First-principles data

r2SCAN on r2SCAN+rVV10 geometries predicts that a surface Si atom (bonded to 3 N, and to N of the adsorbate; 0.2 Å below the adsorbate-free surface's top heavy atom; one of 3 alike) beside intact adsorbed Hf(NEtMe)4 on bare β-Si3N4(0001) (coverage 0.67 per nm²) (remark: the surface is metastable, as it has a lower form; partly dissociated, with a bond stretched by over 18%) has a Bader charge on Si in the ground state of 3.05 e, a final-state Bader charge of Si, including the core-hole charge of 2.94 e and a range of initial-state Si 2p3/2 core-level shifts among like atoms (max − min) of 0.05 eV. r2SCAN meta-GGA predicts that the Be–O complex (Be(Si)–O(C)) in 4H-silicon carbide (4H polytype, charge 0, on the C site with 4 Si at 1.88 to 1.90 Å and the Si site with 4 C at 1.88 to 1.89 Å, atom: Si with 3 C at 1.85 to 1.86 Å and 1 O at 1.86 Å, 1.9 Å from the defect) has a ground-state Bader charge of Si of 2.80 e and a Δq_Bader(Si) relative to the pristine bulk of 0.06 e. r2SCAN on r2SCAN+rVV10 geometries gives a Si atom (in H6NSi2; bonded to 3 H and N; one of 2 alike) of the adsorbed product of the step SiH3(NSi2H6) → SiH3* + NSi2H6* on TiN(100) (clean surface) (at a coverage of 0.86/nm²) (remark: the program warned about the relaxation's electronic state; the product may have lower forms) a Bader charge on Si in the ground state of 2.74 e, a final-state Bader charge of Si, including the core-hole charge of 1.98 e and a core-hole-induced increase in the adsorbate's Bader electron count (overestimates CT) of 0.54. r2SCAN on r2SCAN+rVV10 geometries gives a Si atom (in C2H7O3Si; bonded to O and 2 C, and to O of the surface) of the adsorbed product of the step O-SiHMe2* + O3 → O-SiMe2(OOOH)* (earlier: SiH2Me2 binds at O-H and loses H as H2) on (101) surface of α-cristobalite SiO₂ with a single-silanol density of 4.9 nm⁻² (at a coverage of 0.61/nm²) (remark: the product may have lower forms) a Bader charge on Si in the ground state of 2.99 e, a final-state Bader charge of Si, including the core-hole charge of 2.53 e and a core-hole-induced increase in the adsorbate's Bader electron count (overestimates CT) of 0.20. r2SCAN on r2SCAN+rVV10 geometries predicts that a surface Si atom (bonded to F and Si, and to O and Ru of the adsorbate; 0.8 Å below the adsorbate-free surface's top heavy atom) beside reacted RuO4 (split into O2Ru (on Si) and 2 × O (on Si)) on F-terminated Si(100)-(2×1) (one F per dimer atom) (at a coverage of 0.85/nm²) (remark: other products may be lower) has a Bader charge on Si in the ground state of 2.01 e and a final-state Bader charge of Si, including the core-hole charge of 1.37 e. r2SCAN on r2SCAN+rVV10 geometries predicts that a Si atom (in Cl5Si2; bonded to 3 Cl and Si) of the adsorbed product of the step O-H* + Si2Cl6 → O-Si(SiCl3)Cl2* + HCl (SiCl3 = trichlorosilyl) on AlN (101̄0) face with all top aluminum sites singly occupied by OH and all top nitrogen sites singly occupied by hydrogen (at a coverage of 1.08/nm²) (remark: the surface is metastable, as it has a lower form; the product may have lower forms) has a Bader charge on Si in the ground state of 2.07 e, a final-state Bader charge of Si, including the core-hole charge of 1.36 e and a core-hole-induced increase in the adsorbate's Bader electron count (overestimates CT) of 0.13. r2SCAN on r2SCAN+rVV10 geometries predicts that a Si atom (in H2ISi; bonded to 2 H and I, and to As of the surface) of reacted SiH2I2 (split into H2ISi (on As) and I (on In)) on In₀.₅Ga₀.₅As(110) (clean surface) (at a coverage of 0.69/nm²) (remark: the alloy is an ordered stand-in; other products may be lower) has a Bader charge on Si in the ground state of 2.12 e, a final-state Bader charge of Si, including the core-hole charge of 0.85 e and a core-hole-induced increase in the adsorbate's Bader electron count (overestimates CT) of 0.90. r2SCAN on r2SCAN+rVV10 geometries predicts that a Si atom (bonded to 2 H, and to 2 Si and Ti of the surface) of intact adsorbed SiH2 on clean C54-TiSi₂(001) (at a coverage of 0.64/nm²) (remark: the thin slab distorts; the surface is metastable, as it has a lower form) has a Bader charge on Si in the ground state of 0.75 e, a final-state Bader charge of Si, including the core-hole charge of -0.56 e and a core-hole-induced increase in the adsorbate's Bader electron count (overestimates CT) of 1.71.